Simulation summary

DFT (r2SCAN) predicts that VMg3O4 (Pm-3m, no. 221) has a largest spin moment on one atom of 2.152 μB. DFT-PBE gives Ni8La3B4C2 (Fmmm, no. 69) a largest spin moment on one atom of 0.000 μB. DFT-PBEsol predicts that Cr3FeO6 (R3) (-2% biaxial strain in the (0001) plane) has a largest spin moment on one atom of 3.955 μB. DFT-PBEsol predicts that MnHgTe2 (P-4m2, no. 115) (remark: not the ground state) has a largest spin moment on one atom of 4.280 μB.